DFT results

HSE06+MBD-FI (on r²SCAN+rVV10's structures, with its gain from restacking) predicts that sodium hexahydroxogermanate(IV) (Na2Ge(OH)6) (space group R-3) (scheme: MBD-FI, parts: layers) (remark: unreliable with an alkali metal) has an exfoliation energy E_exf from HSE06 with the MBD-FI dispersion correction of 28.5 meV/Å^2.

HSE06 gives V_Se⁰ in wurtz-stannite Cu2MgSiSe4 a total magnetic moment change ΔM upon vacancy formation of 0.00 Bohr magnetons.

r2SCAN predicts that HfTaB4 (space group P6/mmm) has a mass density of 11.78 g/cm3, a formation energy with respect to competing phases of 21 meV/atom, a cohesive energy (E_coh) of 7.40 eV/atom and a Fermi-level density of states of 0.20 per eV per atom.

HSE06 gives PbHg6Al8Te20 (space group C2) a calculated direct band gap of 1.46 eV.

r2SCAN predicts that a (11-20) slab of lanthanum disilicide (LaSi2) (space group P6/mmm) has a surface energy σ of 0.7 J m⁻².

r²SCAN+rVV10 gives GdIn17As6TeSe35 (space group P1) (remark: the magnetic order is undecided) a highest magnetic moment on any atom of 6.98 Bohr magnetons, a Js of 0.05 T and an E(lowest non-FM order) − E(FM) of 0.0 meV per magnetic atom.

PBEsol gives a (001) slab of Ir3Pt5P3 (space group I41md) a surface energy σ of 1.5 J m⁻².

r²SCAN+rVV10 gives Cu6C5N (space group P3m1) an average volume per atom of 9 Å^3/atom.

r2SCAN gives AgZnF4 (space group P42/m) (remark: the magnetic order is undecided) a magnetization M of 0.2 μ_B/atom.

r²SCAN+U predicts that Co2Ge3TaO12 (space group Cmm2) has a formation energy of -1.8 eV/atom.

r²SCAN+U+rVV10 gives MnO(SO4) (space group C2/c) a formation energy of -1.5 eV/atom.

r2SCAN predicts that NaPd2PtSi2 (space group Imm2) has a mass density of 8.25 g/cm3, a formation energy with respect to competing phases of -3 meV/atom, a cohesive energy (E_coh) of 4.71 eV/atom and a Fermi-level density of states of 0.23 per eV per atom.

r2SCAN gives Pd2AuAl (space group P4/mmm) a calculated electronic band gap of 0.0 eV.

r2SCAN predicts that W4Mo4Re3Si22 (space group C2/m) has a bulk modulus of 231 GPa.

HSE06 predicts that V3(BO3)2 (space group R-3) has a formation energy of -2.5 eV/atom.

r2SCAN gives Mn3Rh4Pd2Ga2Ge (space group P21/m) a formation energy of -0.6 eV/atom.